{"formula": "a-In2O3 with interstitial O", "case": "at a site where it rests at charge 0 as a peroxide ion, with O bonded to In at 2.20 Å, In at 2.49 Å, In at 2.58 Å, In at 2.65 Å, and O bonded to In at 2.21 Å, In at 2.27 Å, In at 2.31 Å", "xc": "HISS", "remark": "a learned potential made the glass; not checked against measurements, and a related check on crystals missed; a single hole may be bound too weakly; one site in one model; a lower form of another sort isn't counted", "U_eff [eV]": -1.49}
{"formula": "TiSi2 (titanium disilicide)", "sg": "Cmcm, #63", "case": "vacancy-assisted platinum migration, on the Ti site, paired with a V_Ti, axes a < c < b", "xc": "optB86b-vdW on r²SCAN geometries", "remark": "not checked against measurements", "impurity–vacancy binding energy (positive if attractive) [eV]": 0.30}
{"formula": "reactant complex of the gas-phase reaction CoCp2 + Si(OH)3(Si(OH)3) → Co(Si(OH)3)Cp + Si(OH)3(cyclo[CHCHCHCHCH])", "case": "doublet; second reactant: a molecular model of an oxygen vacancy, which is an Si-Si bond; surface modeled: silica", "xc": "PW6B95-D3(BJ)//ωB97X-D3(BJ)", "remark": "not checked against measurements", "enthalpy minus the summed enthalpies of the isolated reactants, all at 298 K [kJ mol⁻¹]": -29.0}
{"formula": "amorphous In-Ga oxide (In:Ga = 3:1)", "case": "O atom (bonded to 2 In and 1 Ga; 3.62 Å from the defect) at interstitial H (charge -1; as H on metal; nearest metals In at 1.9 Å, In at 1.9 Å, In at 2.4 Å, In at 3.1 Å and In at 3.2 Å)", "xc": "r2SCAN", "remark": "such values missed their lab check; a learned potential made the glass; usually not the lowest form at this charge", "¹⁷O quadrupolar coupling constant C_Q [MHz]": 5.02, "electric-field-gradient (EFG) asymmetry η": 0.71}
{"formula": "rhombohedral LAO", "case": "antimony-for-aluminum substitution, total magnetization (μB): 0 for q = +2, 1 for q = +1", "xc": "HSE06", "remark": "one charge is never the lowest (negative U)", "ΔQ (+2/+1) [amu^½ Å]": 1.60, "ΔR_max between charge states +2 and +1 [angstrom]": 0.11}
{"formula": "the gas-phase oxidative addition MoHCp(CO)2 + CH4 → MoH2(CH3)Cp(CO)2", "xc": "transition-state theory with Eckart tunneling on ωB97M-V//ωB97X-D3(BJ)", "remark": "this method missed its lab check on rates; may be far slower at low pressure", "log10 of the bimolecular rate constant in cm³/(molecule·s) at 100 °C (high-pressure limit)": -15.2, "log10 of the bimolecular rate constant in cm³/(molecule·s) at 200 °C (high-pressure limit)": -14.8, "log10 of the bimolecular rate constant in cm³/(molecule·s) at 300 °C (high-pressure limit)": -14.5, "log10 of the bimolecular rate constant in cm³/(molecule·s) at 400 °C (high-pressure limit)": -14.2}
{"formula": "bare NiAl(110) surface", "case": "ordered monolayer of the phosphonic acid C11H25O4P (R-PO(OH)2 → RPO3H* + ½ H2, R = 11-hydroxyundecyl), grafting density 4.33 molecules/nm², 1 per simulation cell", "xc": "optB88-vdW on rev-vdW-DF2 geometries", "remark": "this kind of calculation missed its lab check; such changes were mostly too negative; noisy by about 0.05 eV", "coating-induced work function change [eV]": -1.81}
{"formula": "the reaction Co(acac)2* + H* → Co(acac)* + Hacac* on Co/Si-terminated CoSi2(110)", "case": "Hacac: acetylacetone (enol), acac: acetylacetonate", "xc": "harmonic transition-state theory on r²SCAN+rVV10//rev-vdW-DF2", "remark": "the same calculation in rev-vdW-DF2 missed its lab check on barriers; a lower path, on which other bonds change too, may exist; only an estimate, as no saddle converged", "log10 of the forward rate constant in site⁻¹ s⁻¹ at 200 °C and unit coverages": -10.4, "log10 of the forward rate constant in site⁻¹ s⁻¹ at 300 °C and unit coverages": -6.2, "log10 of the forward rate constant in site⁻¹ s⁻¹ at 400 °C and unit coverages": -3.3, "common logarithm of the rate constant of the back reaction in s⁻¹ per site, at 300 °C and unit coverages": -12.8}
{"formula": "GB diffusion of Ar in the Σ5 (210)[001] symmetric tilt GB of fcc Rh", "xc": "PBEsol", "remark": "the same calculation in r2SCAN missed its lab check", "relative energy of substitutional Ar, referenced to the most stable Ar state there [eV]": 0.31, "relative stability of the Ar_Rh–V_Rh pair (energy above the most stable Ar state there) [eV]": 0.00, "relative energy of the Ar interstitial or interstitialcy, referenced to the most stable Ar state there [eV]": 1.43}
{"formula": "hydroxylated wz-ZnO(0001) (5.6 μ-OH nm⁻²)", "case": "C atom (in C2H7O3Sn; bonded to 3 H and O; one of 2 alike) of the adsorbed product of the step O-Sn(OMe)3* + H2O → O-Sn(OH)(OMe)2* + MeOH (earlier: Sn(OMe)4 monomer binds at O-H and loses OMe as MeOH), 0.92 nm⁻² coverage", "xc": "r²SCAN ΔSCF on r²SCAN+rVV10 geometries", "remark": "its lab check passed, but had no case like this; the slab has an unscreened polarization field; the slab's own field lowers the top's lines by roughly 0.2 eV against the substrate's; the product may have lower forms", "C 1s BE (vs. E_vac of the adsorbate-free surface, one-point calibration to experiment) [eV]": 289.47}
{"formula": "O2_ads → 2 O_ads on Ir(211) (preadsorbed Cp, 1.6 nm⁻²)", "case": "1.82 nm² surface supercell", "xc": "RPBE//rev-vdW-DF2", "E_TS − E_IS, with the adsorbed reactant as initial state [eV]": 0.01, "E_a of the reverse step, with the products adsorbed apart as the reference [eV]": 2.51}
{"formula": "near-interface V_O(H)_2 defect in the SiO2/4H-SiC(11-20) stack", "case": "at a depth of 0.6 Å in amorphous SiO2 from interface 1", "xc": "HISS", "remark": "one site in one model; the passivant doesn't stay bonded at the defect; the defect moves or rebonds away from this site; not checked against measurements", "E_B (positive = exothermic binding) from 2 atomic H, same charge +1 on both sides of the reaction [eV]": 7.07, "binding energy (positive if bound) relative to 2 free H atoms (Fermi level at the VBM of 4H-SiC) [eV]": 6.74}
{"formula": "zinc-blende cadmium telluride", "sg": "F-43m, #216", "case": "molybdenum-for-cadmium substitution, total magnetization (μB): 2 for q = +2, 3 for q = +1", "xc": "r2SCAN", "remark": "this method missed its lab check", "(+1/+2) double donor level above the valence band [eV]": 0.37, "(+1/+2) double donor level below the conduction band [eV]": 0.80}
{"formula": "a-InGaZnO (In:Ga:Zn = 2:3:1)", "case": "Zn atom (bonded to 4 O at 1.94 to 2.12 Å), no defects, quench #3", "xc": "r2SCAN", "remark": "such values missed their lab check; a learned potential made the glass", "C_Q(⁶⁷Zn) [MHz]": 21.8, "electric-field-gradient (EFG) asymmetry η": 0.60}
{"formula": "amorphous Ga-Zn oxide (Ga:Zn = 1:2)", "case": "Ga atom (bonded to 4 O; 3.62 Å from the defect) at an O vacancy holding two H (charge 0; as two H on metals; the missing O was bonded to 1 Ga and 3 Zn; nearest metals Ga at 1.8 Å, Zn at 2.1 Å, Zn at 2.2 Å, Zn at 3.1 Å and Zn at 3.2 Å)", "xc": "HSE06 on r²SCAN geometries", "remark": "such values missed their lab check; a learned potential made the glass; includes a lasting rearrangement of the glass", "⁷¹Ga quadrupolar coupling constant C_Q [MHz]": 11.8}
{"formula": "aqueous conversion of [Y(C2H3O2)(OH)(H2O)5]⁺ (distorted dodecahedral, singlet, ligand bound by 2 carboxyl O) to [Y(C2H3O2)(OH)(H2O)4]⁺ (pentagonal bipyramidal, singlet, ligand bound by 2 carboxyl O)", "case": "balanced by liquid water; ligand, in any protonation state: acetate", "xc": "ωB97M-V/SMD//B3LYP-D4 with no outer waters", "remark": "not checked against measurements", "standard Gibbs free energy change at 25 °C [kJ mol⁻¹]": -4.7}
{"formula": "Cr at the coincidence interface of Rh(111) with Ti-terminated TiN(111)", "case": "most stable site, one solute atom per 1.00 nm², matched at 16:13 surface cells, rotated by 13.9°, TiN strained by -0.4% and -0.4%", "xc": "r2SCAN", "remark": "an idealized interface, with no sites tried inside the TiN", "nearest Rh neighbor distance of the Cr solute [angstrom]": 2.64, "q_Bader of the Cr solute [e]": 1.01, "magnetic moment of the Cr solute (Hirshfeld) [μB]": 2.64, "V_Vor(Cr solute) [Å3]": 13.7}
{"formula": "4H-silicon carbide", "case": "carbon vacancy defect next to a boron-for-carbon substitution, on two quasi-cubic C lattice sites, total spin moment 1 μB in the 0 charge state and 0 μB in the -1 charge state", "xc": "r²SCAN + one-dimensional multiphonon theory with HSE06 coupling", "remark": "from an extrapolated curve; other routes probably dominate; such values missed their lab check badly, and real capture can be far faster", "hole capture cross section by direct multiphonon emission at 300 K for the defect in charge state -1 [cm²]": 8.9e-18}
{"formula": "gas-phase proton-transfer reaction SiHClI2 + HI → SiHI3 + HCl", "xc": "PW6B95-D3(BJ)//ωB97X-D3(BJ)", "remark": "the same calculation in ωB97M-V missed its lab check on activation energies", "enthalpy of the singlet transition state relative to the separated reactants at 298 K [kJ mol⁻¹]": 154.8}
{"formula": "hydroxylated β-Ga2O3(010) with 5.8 terminal and 5.8 bridging OH/nm²", "case": "reaction O-H* + Hf(NMe2)4 → O-Hf(NMe2)3* + HNMe2 (first ligand exchange), surface cell area 1.37 nm²", "xc": "rev-vdW-DF2//r²SCAN+rVV10", "remark": "not checked against measurements; a surface atom is also pulled from its site; other bonds change too", "energy change on going from the separated reactants to the separated products [eV]": -1.41, "E_des (product) [eV]": 0.82}
{"formula": "α-quartz SiO2", "sg": "P3221", "case": "C on O's site next to interstitial K, charge 0, spin 1/2, about C1 symmetry, nucleus: O with 2 Si at 1.61 Å, 2.74 Å from the atom with the most spin", "xc": "HSE06", "oxygen-17 hyperfine interaction tensor eigenvalue closest to zero [MHz]": -4.07, "intermediate-magnitude principal value of the ¹⁷O hyperfine tensor [MHz]": -4.35, "¹⁷O HFC principal value A_ii (greatest in magnitude) [MHz]": -8.80, "A_iso^core(¹⁷O) [MHz]": 0.88}
{"formula": "HfZrO4 (HZO)", "sg": "Pc, #7", "case": "oxygen vacancy defect next to a tantalum-for-hafnium substitution, polar orthorhombic phase, Hf and Zr in alternate (001) planes, charge 0, spin 1/2, on the O site with 2 Hf and 2 Zr at a mean 2.19 Å, about C1 symmetry, nucleus: Hf with 7 O at 2.04 to 2.25 Å, 3.51 Å from the atom with the most spin", "xc": "r²SCAN on HSE06 geometries", "integrated spin magnetization in the atom's Voronoi volume [electrons]": 0.003}
{"formula": "a-InGaZnO (In:Ga:Zn = 1:3:6)", "case": "O atom (bonded to 1 In, 1 Ga and 2 Zn; to 1 In, 2 Ga and 1 Zn without the defect; 1.65 Å from the defect) at an O vacancy (charge +2; the missing O was bonded to 1 Ga and 3 Zn; nearest metals Zn at 2.0 Å, Zn at 2.0 Å, Ga at 2.2 Å, Zn at 2.8 Å and Ga at 3.0 Å)", "xc": "HSE06 on r²SCAN geometries", "remark": "such values missed their lab check; a learned potential made the glass; includes a lasting rearrangement of the glass", "¹⁷O quadrupolar coupling constant C_Q [MHz]": 4.06}
{"formula": "bare molybdenum (110) substrate", "case": "band of the symmetric Mo-C stretch of C bonded to three Mo and O (one mode per cell) at the reacting site after the step CoCp(CO)2 → Co(C5H5)(CO)* + CO*, 1.1 nm² supercell", "xc": "PBEsol", "remark": "not checked against measurements; the product may have lower forms", "infrared intensity I_⊥ (per cell, field perpendicular to the surface plane) [km/mol]": 0.0}
{"formula": "third intermediate along the hydrolysis pathway of SiCN in water, modeled as Si-N bond cleavage in the SiF3-NHSi(CH3)3 cluster", "case": "3 further explicit waters, in pure water, associative path; at this point: adduct", "xc": "B3LYP-D4/C-PCM", "internuclear distance of the scissile Si–N bond to the leaving group [angstrom]": 1.941, "length of the new Si-O bond [angstrom]": 1.641, "angle between the newly bound group and the leaving group at the reaction center [degrees]": 88}
{"formula": "Al3Ti", "sg": "I4/mmm", "case": "randomly placed interstitial C atoms, D022 structure, 6.2 per 100 lattice sites", "xc": "PBEsol", "typical nearest-neighbour C–C separation [angstrom]": 3.79, "typical distance d(C–Ti) to the closest Ti atom [angstrom]": 2.02, "typical distance d(C–Al) to the closest Al atom [angstrom]": 1.99, "typical nearest-neighbour Ti–Ti separation [angstrom]": 3.79, "typical distance d(Ti–Al) to the closest Al atom [angstrom]": 2.69, "typical nearest-neighbour Al–Al separation [angstrom]": 2.73}
{"formula": "h-boron nitride", "sg": "P6_3/mmc, #194", "case": "nitrogen antisite on the boron site next to an aluminum-for-boron substitution, at the measured lattice, charge -1, spin 1/2, about C1 symmetry, nucleus: N with 3 N at 1.42 to 1.48 Å, part of the defect, 4.41 Å from the atom with the most spin", "xc": "r²SCAN on HSE06 geometries", "remark": "this charge is never the stable one; a lower, rearranged state exists", "¹⁴N quadrupole coupling constant e²qQ/h [MHz]": -7.94, "integrated spin magnetization in the atom's Voronoi volume [electrons]": 0.000}
{"formula": "bare Cu2O(111) surface", "case": "surface Cu atom (bonded to O, and to I of the adsorbate; 0.6 Å below the adsorbate-free surface's top heavy atom; one of 2 alike) beside reacted SiH2I2 (split into H2ISi (on Cu and O) and I (on Cu)), 0.81 nm⁻² coverage", "xc": "HSE06 ΔSCF on r²SCAN+rVV10 geometries", "remark": "its lab check passed, but had no case like this; another termination may be more stable; the surface is metastable, as it has a lower form; includes a rearrangement of the slab; its calibration, in a metal, may not carry over; other products may be lower; less sure for a transition metal in a compound", "Cu 2p3/2 BE (vs. E_vac of the adsorbate-free surface, one-point calibration to experiment) [eV]": 937.91}
{"formula": "step CH3C(C)NCCH2* → CH3CC* + CH2CN* on the (001) surface of η2-CuAl (b < c < a) with Al/Cu termination", "xc": "RPBE//rev-vdW-DF2", "remark": "not checked against measurements", "energy of reaction with all species adsorbed separately [eV]": -0.38}
{"formula": "fluorinated α-phase Al2O3(0001) with 10.2 F per square nanometre", "case": "ligand transfer F* + AlH(CH3)2 → H* + AlF(CH3)2, which hands H to a top Al atom (originally bonded to 2 O and 2 F), surface unit cell of 1.37 nm²", "xc": "r²SCAN+rVV10", "remark": "the starting site has a lower form", "ZPE contribution to the adsorption energy of the unreacted adsorbed state [eV]": 0.09, "ZPE(separated products) − ZPE(separated reactants) [eV]": 0.02}
{"formula": "(0001) face of beta-Si3N4 carrying 6.0 NH2 and 6.0 NH groups per square nanometer", "case": "etch step (*N)2(*NH)SiF + HF(g) + H2O(g) → (*N)2SiF2···*NH2 + H2O(g) (HF adding across the Si-N back bond (to *NH), with H2O as the proton's relay; biaxially strained by -4%), 1.38 nm² supercell", "xc": "HSE06-D3(BJ)//r²SCAN+rVV10", "calculated E_g of the thin slab before reaction, surface states included [eV]": 4.19, "highest occupied orbital energy of the initial slab on the absolute vacuum scale [eV]": -4.89, "lowest unoccupied level of the slab relative to the vacuum level before reaction [eV]": -0.70}
{"formula": "the reaction ScCp2* → Sc(cyclo[CCHCHCHCH])(Cp)* + H* on Sc/Si-terminated ScSi(010) (axes c < a < b)", "xc": "rev-vdW-DF2", "remark": "this method puts whole depositions too far uphill", "energy of reaction with all species adsorbed separately [eV]": -0.30}